First-principles data

PBEsol run on Sr2AuN (strontium gold nitride) [R-3m, #166] finished: elastic constant C33 = 90.09 GPa, elastic constant C44 = 29.09 GPa, Poisson's ratio (Hill average) = 0.279, longitudinal speed of sound in a polycrystal = 3.459 km/s, transverse speed of sound in a polycrystal = 1.917 km/s, elastic Debye temperature = 222.5 K